Computed values

compound & symmetry & system & functional & result \\
\hline
zincblende magnesium telluride(110) slab & - & MgTe-terminated, with MgTe beneath & r2SCAN+rVV10 & surface energy 0.5 J/m2 \\
Cu$_{2}$Li$_{2}$O$_{6}$Te(001) slab & C2/m & terminated by half a layer of Li, with 2 O, pattern: 1 of 2 that end so beneath & r²SCAN & surface energy 0.6 J/m2 \\
CCoLa$_{2}$ & Immm & - & r2SCAN+rVV10 & nearest neighbours (Co–C) 1.81 Å; nearest neighbours (La–C) 2.59 Å \\
2H-molybdenum disulfide & P6$_{3}$/mmc & Cl–N complex (Cl$_{S}$–N$_{S}$) & HSE & binding energy (positive if they attract) (Fermi level at the valence band's top) 0.43 eV; binding energy (positive if they attract) (Fermi level at mid-gap) 0.71 eV; binding energy (positive if they attract) (Fermi level at the conduction band's bottom) 0.28 eV; binding energy (positive if they attract) (between neutral defects) 1.32 eV \\